First-principles data

| Compound | Case | Functional | Remark | Result |
|---|---|---|---|---|
| CH2 adsorbed on the Si-terminated HfSi(210) surface (b < c < a) | - | r2SCAN+rVV10//rev-vdW-DF2 | the same calculation in rev-vdW-DF2 missed its lab check | formation energy (against CH4(g) and H2(g)) 0.60 eV |
| Lu-doped wurtzite GaN with Lu on 41.7% of cation sites | stress-free, one quasi-random Ga28Lu20N48 cell | DFT-LDA | not checked against measurements | static permittivity perpendicular to c (at fixed strain) 10.88; static permittivity along c (at fixed strain) 13.39 |
| I⁻ formation from gaseous CHI3 by electron-induced ion-pair dissociation, leaving CHI2⁺ | - | ωB97M-V//ωB97X-D3(BJ) | not checked against measurements | thermochemical threshold energy at 0 K 6.74 eV |
| otherwise clean Si(001)-2×1 under −3.0% in-plane strain | reaction SiH2* → SiH* + H* (decomposition of an adsorbed fragment; the group's H moves to a surface Si atom that is bonded to its site) bridging neighbouring atoms of two dimers in one row (Si and Si), 2.22 nm² cell | RPBE//r2SCAN+rVV10 | not checked against measurements | reaction energy (to the product, at the best site found) -0.51 eV |
| 4-layer MoS2 with AbA CaC BcB CbC stacking | sites lettered from the bottom, anions in capitals | HSE06 on r2SCAN+rVV10 geometries | not checked against measurements | calculated band gap 1.52 eV |
| Ru(0001) with 8.9×10¹⁴ O/cm² on its terrace | etch step *RuO3 + *O → RuO4(g) (the Ru is an adatom, and takes O from the terrace), 1.01 nm² cell | r2SCAN+rVV10 | - | zero-point correction to the activation barrier -0.03 eV; zero-point correction to the reaction energy (to the separated products) 0.01 eV |
| N2 on O-precovered Ir(111) (quarter monolayer, fcc hollows, 2×2 periodicity) | coverage 0.98 per nm², intact | r2SCAN+rVV10 | - | net Bader charge on the adsorbate -0.13 e; work function change on adsorption -0.06 eV |
| amorphous Ga-Zn mixed oxide with a molar Ga-to-Zn ratio of 5:1 | Ga atom (bonded to 4 O at 1.85 to 1.97 Å), defect-free, quenched sample 1 | HSE06 on r2SCAN geometries | such values missed their lab check; a learned potential made the glass; the sign means little, as η is near 1 | quadrupole coupling C_Q of ⁷¹Ga -17.3 MHz |
| GaN(10-10), with one NH2 on each top Ga and one H on each top N | surface N atom (bonded to 4 Ga; 2.7 Å below the surface's top heavy atom; one of 6 alike) | r2SCAN on r2SCAN+rVV10 geometries | - | Bader charge of N (ground state) -1.62 e; Bader charge of N (with the core hole, counting its charge) -1.35 e |
| gas-phase reaction MoO2I2 + H2 → MoO2HI + HI | - | ωB97M(2)//PBE0-D3(BJ) | not checked against measurements | reaction enthalpy at 298 K 136.6 kJ/mol |
| tetragonal P4mm PbTiO3(001) ferroelectric capacitor with V(001) electrodes under short-circuit boundary conditions | 17 cation planes thick, ending in PbO, bcc V strained to fit the film, abrupt single-domain model, planes counted from the interface that the polarization points away from | r2SCAN+rVV10 | not checked against measurements; the electrode is strained by up to 7.9% | density of states at the Fermi level in cation plane 13 0.00049 per eV per cation; density of states at the Fermi level in cation plane 14 0.012 per eV per cation; density of states at the Fermi level in cation plane 15 0.013 per eV per cation; density of states at the Fermi level in cation plane 16 0.62 per eV per cation; density of states at the Fermi level in cation plane 17 0.15 per eV per cation |
| monoclinic ZrO2 | complex of an Y atom occupying a Zr lattice site and a H interstitial, charge 0, C1 symmetry, local vibrational mode: the 2nd highest of 2, a bend or wag of H across its bond to O | r2SCAN meta-GGA | - | harmonic wavenumber 883 cm-1; harmonic wavenumber (¹⁸O in place of ¹⁶O at an O 0.97 Å from the defect's H) 880 cm-1 |
| e + AlF3(pyridine) → AlF3⁻ + pyridine (dissociative attachment, gas phase) | py: pyridine | PBE0-D3(BJ)//ωB97X-D3(BJ) | not checked against measurements | thermochemical threshold energy at 0 K 0.79 eV |
| clean molybdenum (110) surface | reaction Mo(CO)6 → Mo(CO)5* + CO* (dissociative adsorption), 1.12 nm² cell | rev-vdW-DF2//r2SCAN+rVV10 | not checked against measurements | reaction energy (from the separated reactants to the product) -5.09 eV; reaction energy (from the separated reactants to the product, at the best site found) -5.68 eV |
| MgNi2-type Zn2Nb | r2SCAN structure | HSE06 hybrid DFT | - | ballistic conductance per area (across the (0001) plane) 0.270 ×10¹⁵ S/m²; ballistic conductance per area (across the (10-10) plane) 0.252 ×10¹⁵ S/m²; ballistic conductance per area (across the (11-20) plane) 0.257 ×10¹⁵ S/m²; ballistic conductance per area (across the (10-11) plane) 0.253 ×10¹⁵ S/m² |
| oxygen vacancy (V_O) close to the interface between amorphous HfO2 and amorphous InGa3Zn2O8 | 1.4 Å into the amorphous InGa3Zn2O8 from interface 1, total charge +1, reaction: H in the O vacancy → the vacancy + H on a nearby anion | HSE06 hybrid DFT | one path at one site in one model; not checked against measurements | forward barrier 0.74 eV; reverse barrier 1.36 eV; reaction energy (final less initial state) -0.62 eV |